Relaxed structures from a DFT study of atomic I adsorbed on Ru(0001) precovered with 1.3 PhEt per nm²

They can include metastable forms and reference structures, such as a clean host or a free molecule. Learned potentials proposed many of the starting structures, and made any amorphous part.

A slab (C16H20IRu100), relaxed in rev-vdW-DF2 with the first 50 atoms held:
137
Lattice="13.5531 0 0 -6.7765 11.7373 0 0 0 25" pbc="T T F"
Ru 0 1.565 6
Ru 2.711 1.565 6
Ru 5.421 1.565 6
Ru 8.132 1.565 6
Ru 10.842 1.565 6
Ru -1.355 3.912 6
Ru 1.355 3.912 6
Ru 4.066 3.912 6
Ru 6.777 3.912 6
Ru 9.487 3.912 6
Ru -2.711 6.26 6
Ru 0 6.26 6
Ru 2.711 6.26 6
Ru 5.421 6.26 6
Ru 8.132 6.26 6
Ru -4.066 8.607 6
Ru -1.355 8.607 6
Ru 1.355 8.607 6
Ru 4.066 8.607 6
Ru 6.776 8.607 6
Ru -5.421 10.955 6
Ru -2.711 10.955 6
Ru 0 10.955 6
Ru 2.711 10.955 6
Ru 5.421 10.955 6
Ru 1.355 0.782 8.138
Ru 4.066 0.782 8.138
Ru 6.777 0.782 8.138
Ru 9.487 0.782 8.138
Ru 12.198 0.782 8.138
Ru 0 3.13 8.138
Ru 2.711 3.13 8.138
Ru 5.421 3.13 8.138
Ru 8.132 3.13 8.138
Ru 10.843 3.13 8.138
Ru -1.355 5.477 8.138
Ru 1.355 5.477 8.138
Ru 4.066 5.477 8.138
Ru 6.777 5.477 8.138
Ru 9.487 5.477 8.138
Ru -2.711 7.825 8.138
Ru 0 7.825 8.138
Ru 2.711 7.825 8.138
Ru 5.421 7.825 8.138
Ru 8.132 7.825 8.138
Ru -4.066 10.172 8.138
Ru -1.355 10.172 8.138
Ru 1.355 10.172 8.138
Ru 4.066 10.172 8.138
Ru 6.777 10.172 8.138
Ru 9.491 3.911 10.246
Ru 2.711 6.265 10.245
Ru -0.005 1.564 10.272
Ru 2.715 1.563 10.284
Ru 5.421 1.569 10.266
Ru 8.139 1.566 10.274
Ru 10.84 1.573 10.274
Ru -1.359 3.911 10.265
Ru 1.365 3.909 10.277
Ru 4.064 3.908 10.267
Ru 6.773 3.915 10.264
Ru -2.712 6.252 10.281
Ru 0.003 6.263 10.293
Ru 5.411 6.266 10.291
Ru 8.125 6.26 10.273
Ru -4.071 8.605 10.266
Ru -1.353 8.608 10.291
Ru 1.361 8.602 10.276
Ru 4.064 8.603 10.281
Ru 6.774 8.607 10.28
Ru -5.421 10.951 10.276
Ru -2.711 10.954 10.264
Ru 0.002 10.951 10.283
Ru 2.711 10.954 10.279
Ru 5.424 10.961 10.284
Ru 9.477 0.744 12.348
Ru 1.322 0.799 12.324
Ru 6.779 0.783 12.316
Ru 12.232 0.758 12.333
Ru 0.024 3.092 12.323
Ru 2.72 3.088 12.339
Ru 5.42 3.108 12.318
Ru -1.357 5.487 12.332
Ru 6.768 5.495 12.33
Ru -2.696 7.808 12.32
Ru 8.113 7.849 12.328
Ru 1.352 10.216 12.33
Ru 4.077 10.219 12.331
Ru 6.772 10.171 12.335
Ru 4.074 0.813 12.372
Ru 8.103 3.115 12.361
Ru 10.9 3.119 12.445
Ru 1.338 5.459 12.357
Ru 4.085 5.459 12.368
Ru 9.477 5.502 12.375
Ru -0.035 7.835 12.354
Ru 5.467 7.846 12.352
Ru -4.09 10.152 12.364
Ru -1.329 10.162 12.367
Ru 2.724 7.888 12.453
C 9.429 2.416 14.4
C 1.434 7.096 14.396
C 8.238 3.233 14.497
C 10.864 4.408 14.484
C 8.392 4.669 14.484
C 2.727 4.976 14.488
C 9.692 5.272 14.521
C 1.454 5.647 14.491
C 3.954 5.723 14.508
C 3.884 7.177 14.467
C 10.761 2.971 14.59
C 2.634 7.888 14.6
I -2.74 10.949 14.588
H 9.312 1.35 14.669
H 0.072 2.979 14.679
H 0.483 7.588 14.672
H 4.803 7.715 14.746
H 4.236 10.279 14.673
H 2.757 3.922 14.793
H -1.742 4.873 14.789
H 7.533 5.283 14.786
H 11.858 1.145 14.865
H 7.332 2.798 14.924
H 0.596 5.146 14.94
H 4.842 5.262 14.95
H 9.803 6.273 14.944
H 1.718 9.803 14.919
C 11.743 2.123 15.381
C 2.489 9.167 15.406
C -0.439 2.724 15.634
C 3.757 9.975 15.63
H 0.214 2 16.142
H 4.512 9.416 16.204
H 3.531 10.902 16.176
H -0.493 3.633 16.253
H 11.272 1.892 16.358
H 2.067 8.887 16.391

A slab (C16H20IRu100), relaxed in rev-vdW-DF2 with the first 50 atoms held:
137
Lattice="13.5531 0 0 -6.7765 11.7373 0 0 0 25" pbc="T T F"
Ru 0 1.565 6
Ru 2.711 1.565 6
Ru 5.421 1.565 6
Ru 8.132 1.565 6
Ru 10.842 1.565 6
Ru -1.355 3.912 6
Ru 1.355 3.912 6
Ru 4.066 3.912 6
Ru 6.777 3.912 6
Ru 9.487 3.912 6
Ru -2.711 6.26 6
Ru 0 6.26 6
Ru 2.711 6.26 6
Ru 5.421 6.26 6
Ru 8.132 6.26 6
Ru -4.066 8.607 6
Ru -1.355 8.607 6
Ru 1.355 8.607 6
Ru 4.066 8.607 6
Ru 6.776 8.607 6
Ru -5.421 10.955 6
Ru -2.711 10.955 6
Ru 0 10.955 6
Ru 2.711 10.955 6
Ru 5.421 10.955 6
Ru 1.355 0.782 8.138
Ru 4.066 0.782 8.138
Ru 6.777 0.782 8.138
Ru 9.487 0.782 8.138
Ru 12.198 0.782 8.138
Ru 0 3.13 8.138
Ru 2.711 3.13 8.138
Ru 5.421 3.13 8.138
Ru 8.132 3.13 8.138
Ru 10.843 3.13 8.138
Ru -1.355 5.477 8.138
Ru 1.355 5.477 8.138
Ru 4.066 5.477 8.138
Ru 6.777 5.477 8.138
Ru 9.487 5.477 8.138
Ru -2.711 7.825 8.138
Ru 0 7.825 8.138
Ru 2.711 7.825 8.138
Ru 5.421 7.825 8.138
Ru 8.132 7.825 8.138
Ru -4.066 10.172 8.138
Ru -1.355 10.172 8.138
Ru 1.355 10.172 8.138
Ru 4.066 10.172 8.138
Ru 6.777 10.172 8.138
Ru 6.774 3.914 10.244
Ru 5.421 10.956 10.243
Ru 0.004 1.563 10.27
Ru 2.713 1.566 10.279
Ru 5.427 1.57 10.274
Ru 8.127 1.564 10.288
Ru 10.844 1.563 10.264
Ru -1.353 3.912 10.27
Ru 1.355 3.911 10.284
Ru 4.071 3.914 10.281
Ru 9.491 3.919 10.276
Ru -2.709 6.262 10.289
Ru 0.003 6.257 10.277
Ru 2.712 6.259 10.283
Ru 5.421 6.255 10.291
Ru 8.136 6.258 10.269
Ru -4.069 8.607 10.267
Ru -1.354 8.606 10.263
Ru 1.36 8.607 10.267
Ru 4.075 8.609 10.28
Ru 6.774 8.606 10.267
Ru -5.421 10.958 10.273
Ru -2.707 10.955 10.285
Ru -0.002 10.955 10.292
Ru 2.717 10.956 10.282
Ru 1.402 0.799 12.343
Ru 4.035 0.759 12.33
Ru 9.476 0.775 12.341
Ru 2.665 3.12 12.331
Ru 0.003 3.163 12.334
Ru 10.871 3.155 12.322
Ru -1.355 5.426 12.332
Ru 1.367 5.461 12.339
Ru 9.527 5.49 12.344
Ru 2.698 7.788 12.325
Ru 5.416 7.816 12.341
Ru 8.158 7.83 12.317
Ru -4.071 10.177 12.321
Ru 1.351 10.188 12.321
Ru 6.787 0.745 12.352
Ru 12.203 0.815 12.364
Ru 5.381 3.104 12.414
Ru 8.162 3.117 12.362
Ru 4.019 5.5 12.358
Ru 6.784 5.509 12.369
Ru -2.742 7.818 12.369
Ru 0.028 7.806 12.357
Ru 4.03 10.143 12.413
Ru -1.361 10.194 12.371
Ru 6.805 10.156 12.368
C 6.697 2.431 14.432
C 5.45 4.555 14.435
C 5.298 9.482 14.439
C 4.085 11.624 14.433
C 12.111 0.62 14.509
C 7.957 3.145 14.505
C 7.933 4.584 14.476
C 6.689 5.306 14.51
C 6.571 10.177 14.511
C 6.566 11.615 14.483
C 5.424 3.111 14.555
I -1.332 8.573 14.589
C 4.036 10.181 14.556
H 9.945 0.428 14.72
H 6.711 1.365 14.716
H 4.527 5.086 14.722
H 5.292 8.418 14.729
H 0.71 0.401 14.774
H 8.846 5.119 14.771
H 12.108 1.626 14.935
H 8.823 2.644 14.947
H 7.43 9.659 14.945
H 1.931 10.011 14.933
H 4.223 1.383 14.976
H 3.335 2.912 15.006
H 6.673 6.305 14.953
H 2.799 8.47 14.953
C 4.294 2.441 15.299
C 2.875 9.53 15.267
C 4.478 2.516 16.82
C 2.994 9.619 16.794
H 5.411 2.021 17.13
H 3.908 9.116 17.147
H 3.037 10.668 17.127
H 4.519 3.562 17.161
H 3.643 2.022 17.339
H 2.132 9.14 17.28

A slab (C16H20IRu100), relaxed in rev-vdW-DF2 with the first 50 atoms held:
137
Lattice="13.5531 0 0 -6.7765 11.7373 0 0 0 25" pbc="T T F"
Ru 0 1.565 6
Ru 2.711 1.565 6
Ru 5.421 1.565 6
Ru 8.132 1.565 6
Ru 10.842 1.565 6
Ru -1.355 3.912 6
Ru 1.355 3.912 6
Ru 4.066 3.912 6
Ru 6.777 3.912 6
Ru 9.487 3.912 6
Ru -2.711 6.26 6
Ru 0 6.26 6
Ru 2.711 6.26 6
Ru 5.421 6.26 6
Ru 8.132 6.26 6
Ru -4.066 8.607 6
Ru -1.355 8.607 6
Ru 1.355 8.607 6
Ru 4.066 8.607 6
Ru 6.776 8.607 6
Ru -5.421 10.955 6
Ru -2.711 10.955 6
Ru 0 10.955 6
Ru 2.711 10.955 6
Ru 5.421 10.955 6
Ru 1.355 0.782 8.138
Ru 4.066 0.782 8.138
Ru 6.777 0.782 8.138
Ru 9.487 0.782 8.138
Ru 12.198 0.782 8.138
Ru 0 3.13 8.138
Ru 2.711 3.13 8.138
Ru 5.421 3.13 8.138
Ru 8.132 3.13 8.138
Ru 10.843 3.13 8.138
Ru -1.355 5.477 8.138
Ru 1.355 5.477 8.138
Ru 4.066 5.477 8.138
Ru 6.777 5.477 8.138
Ru 9.487 5.477 8.138
Ru -2.711 7.825 8.138
Ru 0 7.825 8.138
Ru 2.711 7.825 8.138
Ru 5.421 7.825 8.138
Ru 8.132 7.825 8.138
Ru -4.066 10.172 8.138
Ru -1.355 10.172 8.138
Ru 1.355 10.172 8.138
Ru 4.066 10.172 8.138
Ru 6.777 10.172 8.138
Ru 9.492 3.91 10.247
Ru -0.003 1.567 10.268
Ru 2.711 1.565 10.276
Ru 5.42 1.569 10.267
Ru 8.139 1.568 10.277
Ru 10.84 1.575 10.274
Ru -1.363 3.909 10.276
Ru 1.359 3.918 10.281
Ru 4.064 3.914 10.274
Ru 6.772 3.92 10.273
Ru -2.713 6.251 10.281
Ru 0.003 6.257 10.288
Ru 2.708 6.263 10.256
Ru 5.413 6.266 10.278
Ru 8.122 6.263 10.273
Ru -4.073 8.606 10.268
Ru -1.357 8.607 10.283
Ru 1.356 8.607 10.271
Ru 4.06 8.609 10.264
Ru 6.772 8.606 10.276
Ru -5.422 10.954 10.279
Ru -2.712 10.954 10.258
Ru -0.002 10.955 10.283
Ru 2.714 10.955 10.285
Ru 5.42 10.956 10.284
Ru 12.233 0.75 12.334
Ru 1.322 0.797 12.325
Ru 6.784 0.781 12.32
Ru 0.049 3.117 12.332
Ru 2.711 3.103 12.324
Ru 5.404 3.099 12.316
Ru -1.317 5.502 12.344
Ru 1.338 5.467 12.325
Ru 6.763 5.489 12.318
Ru -2.705 7.81 12.324
Ru -0.032 7.823 12.324
Ru 8.147 7.855 12.321
Ru 1.337 10.197 12.322
Ru 4.078 10.207 12.324
Ru 6.792 10.185 12.329
Ru 9.484 0.741 12.351
Ru 4.068 0.812 12.368
Ru 8.104 3.118 12.361
Ru 10.905 3.108 12.446
Ru 4.07 5.423 12.428
Ru 9.483 5.5 12.372
Ru 5.456 7.845 12.442
Ru 2.659 7.868 12.446
Ru -4.09 10.154 12.367
Ru -1.332 10.157 12.366
C 9.55 2.375 14.397
C 8.318 3.133 14.501
C 10.881 4.436 14.469
C 8.402 4.569 14.5
C 9.671 5.241 14.516
C 3.304 5.757 14.507
C 4.736 5.773 14.525
C 2.56 7.015 14.513
C 5.449 7.052 14.532
C 4.709 8.277 14.526
C 10.849 2.997 14.593
C 3.241 8.278 14.564
I -2.722 10.959 14.582
H 9.486 1.304 14.664
H 0.15 3.211 14.653
H -1.739 4.948 14.747
H 7.523 5.133 14.824
H 12.048 1.236 14.88
H 7.437 2.648 14.931
H 2.794 4.871 14.893
H 5.247 4.899 14.938
H 9.736 6.243 14.947
H 1.537 6.982 14.903
H 6.459 7.075 14.95
H 5.205 9.17 14.919
H 1.515 9.487 15.024
H 3.041 10.381 14.979
C 2.584 9.428 15.304
C 11.885 2.216 15.381
C -0.332 2.905 15.608
H 0.374 2.224 16.105
H -0.434 3.811 16.225
H 11.437 1.976 16.366
C 2.722 9.278 16.826
H 3.781 9.241 17.125
H 2.239 8.353 17.176
H 2.252 10.126 17.344

A slab (C16H20IRu100), relaxed in rev-vdW-DF2 with the first 50 atoms held:
137
Lattice="13.5531 0 0 -6.7765 11.7373 0 0 0 25" pbc="T T F"
Ru 0 1.565 6
Ru 2.711 1.565 6
Ru 5.421 1.565 6
Ru 8.132 1.565 6
Ru 10.842 1.565 6
Ru -1.355 3.912 6
Ru 1.355 3.912 6
Ru 4.066 3.912 6
Ru 6.777 3.912 6
Ru 9.487 3.912 6
Ru -2.711 6.26 6
Ru 0 6.26 6
Ru 2.711 6.26 6
Ru 5.421 6.26 6
Ru 8.132 6.26 6
Ru -4.066 8.607 6
Ru -1.355 8.607 6
Ru 1.355 8.607 6
Ru 4.066 8.607 6
Ru 6.776 8.607 6
Ru -5.421 10.955 6
Ru -2.711 10.955 6
Ru 0 10.955 6
Ru 2.711 10.955 6
Ru 5.421 10.955 6
Ru 1.355 0.782 8.138
Ru 4.066 0.782 8.138
Ru 6.777 0.782 8.138
Ru 9.487 0.782 8.138
Ru 12.198 0.782 8.138
Ru 0 3.13 8.138
Ru 2.711 3.13 8.138
Ru 5.421 3.13 8.138
Ru 8.132 3.13 8.138
Ru 10.843 3.13 8.138
Ru -1.355 5.477 8.138
Ru 1.355 5.477 8.138
Ru 4.066 5.477 8.138
Ru 6.777 5.477 8.138
Ru 9.487 5.477 8.138
Ru -2.711 7.825 8.138
Ru 0 7.825 8.138
Ru 2.711 7.825 8.138
Ru 5.421 7.825 8.138
Ru 8.132 7.825 8.138
Ru -4.066 10.172 8.138
Ru -1.355 10.172 8.138
Ru 1.355 10.172 8.138
Ru 4.066 10.172 8.138
Ru 6.777 10.172 8.138
Ru 2.716 1.561 10.245
Ru 9.484 3.916 10.246
Ru -0.002 1.567 10.264
Ru 5.42 1.564 10.265
Ru 8.139 1.562 10.273
Ru 10.837 1.558 10.274
Ru -1.358 3.918 10.287
Ru 1.352 3.903 10.272
Ru 4.067 3.905 10.28
Ru 6.784 3.911 10.291
Ru -2.711 6.254 10.278
Ru -0.008 6.262 10.285
Ru 2.715 6.258 10.268
Ru 5.42 6.261 10.285
Ru 8.134 6.258 10.281
Ru -4.066 8.606 10.278
Ru -1.362 8.614 10.285
Ru 1.357 8.611 10.275
Ru 4.073 8.61 10.271
Ru 6.773 8.608 10.28
Ru 2.711 10.947 10.281
Ru -5.415 10.954 10.269
Ru -2.713 10.964 10.279
Ru -0.002 10.952 10.269
Ru 5.422 10.955 10.269
Ru 6.798 0.745 12.325
Ru 9.497 0.723 12.341
Ru 12.193 0.745 12.321
Ru -0.005 3.127 12.326
Ru 5.431 3.141 12.335
Ru 1.344 5.476 12.334
Ru 4.11 5.483 12.328
Ru 6.734 5.505 12.345
Ru 5.435 7.827 12.337
Ru -2.712 7.871 12.329
Ru 8.117 7.871 12.334
Ru -4.068 10.138 12.347
Ru -1.334 10.164 12.332
Ru 1.354 10.199 12.333
Ru 4.081 10.189 12.338
Ru 6.74 10.156 12.326
Ru 1.328 0.759 12.365
Ru 4.123 0.773 12.441
Ru 2.711 3.144 12.364
Ru 8.121 3.118 12.368
Ru 10.87 3.105 12.361
Ru -1.348 5.473 12.353
Ru 9.476 5.539 12.447
Ru -0.022 7.837 12.356
Ru 2.738 7.833 12.35
C 2.648 0.074 14.403
C -2.715 4.726 14.396
C 1.451 0.881 14.503
C 4.063 2.083 14.477
C 1.589 2.317 14.475
C 9.509 2.63 14.489
C 2.885 2.936 14.509
C 10.792 3.277 14.5
C 8.293 3.399 14.504
C 8.387 4.852 14.479
C 3.976 0.645 14.584
C 9.649 5.539 14.597
I 1.372 7.028 14.592
H 6.831 0.708 14.662
H -1.758 5.205 14.678
H 8.03 7.913 14.694
H -4.233 10.747 14.679
H 9.462 1.576 14.791
H 5.007 2.558 14.777
H 0.725 2.926 14.776
H 7.481 5.402 14.77
H 0.547 0.439 14.93
H 11.648 2.75 14.93
H 2.985 3.939 14.93
H -2.987 7.468 14.855
H -1.686 10.569 14.879
H 7.407 2.959 14.965
C -3.737 6.832 15.377
C -1.807 11.553 15.382
C 6.334 0.439 15.621
C 8.55 7.633 15.636
H 0.228 11.464 16.123
H 6.271 1.348 16.24
H -4.764 8.574 16.154
H -3.274 6.571 16.349
H 7.827 7.078 16.253
H -2.272 11.331 16.363
